DFT results

r2SCAN gives a palladium-for-rhodium substitution (Pd(Rh)) in ZnRhScMg (space group F4̄3m, cubic) (1 in 8) an energy of substitution of -0.22 eV.